DFT results

crystal	symmetry	theory	result
In$_{3}$Al$_{2}$P$_{4}$As	Imm2	hybrid DFT (HSE06)	computed band gap 1.98 eV
MgHg$_{2}$Zn$_{2}$Te$_{5}$	C222$_{1}$	DFT (r2SCAN)	atomic volume 32.3 A^3/atom